Computed values

At the r²SCAN level, an O atom (bonded to 4 In; 3.00 Å from the defect) at an O vacancy holding one H (charge +1; as H on metal; the missing O was bonded to 4 In; nearest metals In at 2.0 Å, In at 2.4 Å, In at 2.5 Å, In at 2.6 Å and In at 3.4 Å) in In$_{2}$O$_{3}$ in the amorphous state (remark: not checked against measurements; a learned potential made the glass; without the cell's charged background, about 0.2 eV higher per unit of positive charge; with the core hole its sign may differ) shows an O 1s binding energy shift in the initial-state approximation, relative to the O mean in the pristine film of -0.03 eV and an initial-state contribution to the O 1s binding energy shift, referenced to the same atom with no defect present of 0.01 eV.

According to HSE06 on r2SCAN+rVV10 geometries, a 180°-twisted heterobilayer of MgCl$_{2}$ atop PtSe$_{2}$ with the stacking sequence AbC BaC (sites lettered from the bottom, anions in capitals, strained to a common lattice) (remark: not checked against measurements) has an E$_{VBM}$(Γ) − E$_{vac}$ (top side) of -5.899 eV, a VBM weight on layer 1 from the bottom of 100 %, a VBM weight on layer 2 from the bottom of 0.00 %, a conduction-band minimum E$_{CBM}$ at fractional position 0.44 along Γ→M, with the vacuum level above set to zero of -3.996 eV, a layer-projected weight of the conduction band minimum (CBM) on layer 1 from the bottom of 99 % and a layer-projected weight of the conduction band minimum (CBM) on layer 2 from the bottom of 1 %.

According to HSE, Ca at the Ti position in rutile titanium dioxide (with the pure elements as reservoirs) (remark: a hybrid suits this metal reservoir poorly; not checked against measurements) has a ΔE$_{f}$(q = 0) with the Fermi energy at the VBM of 5.51 eV.

At the r²SCAN level, a Ga atom (bonded to 4 O; 3.79 Å from the defect) at an O vacancy holding one H (charge +1; as H on metal; the missing O was bonded to 3 In and 1 Ga; nearest metals Ga at 1.9 Å, In at 2.3 Å, In at 2.6 Å, In at 2.7 Å and Ga at 3.6 Å) in amorphous In-Ga oxide (In:Ga = 1:1) (remark: not checked against measurements; a learned potential made the glass; without the cell's charged background, about 0.2 eV higher per unit of positive charge; with the core hole its sign may differ) shows a Ga 1s binding energy shift in the initial-state approximation, relative to the Ga mean in the pristine film of 0.62 eV and an initial-state contribution to the Ga 1s binding energy shift, referenced to the same atom with no defect present of 0.03 eV.